Simulation summary

With r2SCAN+rVV10, we obtain for a Cl atom (bonded to Ta, and to Al of the surface; Cl-Ta 2.46 Å, Cl-surface Al 2.59 Å) of intact adsorbed TaCl5 on bare Al(111) (coverage 0.91 per nm²) a height above the topmost non-hydrogen atom of the adsorbate-free surface of 2.7 Å.
With r2SCAN+rVV10, we obtain for an F atom (in C4F5; bonded to C; F-C 1.36 Å) of reacted hexafluorobutadiene (split into C4F5 (on O) and F (on Hf)) on aminated monoclinic HfO₂(001) (bridging NH₂: 3.8 nm⁻², bridging OH: 3.8 nm⁻²) (coverage = 0.95/nm2) (remark: the surface is metastable, as it has a lower form; other products may be lower) a height above the topmost non-hydrogen atom of the adsorbate-free surface of 2.7 Å.
Calculations on a Ru atom (bonded to H and 5 C, and to O and 3 Ru of the surface) of intact adsorbed (benzene)(1,3-cyclohexadiene)ruthenium on Ru(0001) with one hcp-bound O atom per four top-layer Ru atoms (2×2 periodicity) (coverage = 0.99/nm2) with r2SCAN+rVV10 (remark: partly dissociated, with a bond stretched by over 18%; at best metastable, as a reacted form is lower) yield a height above the topmost non-hydrogen atom of the adsorbate-free surface of 1.1 Å.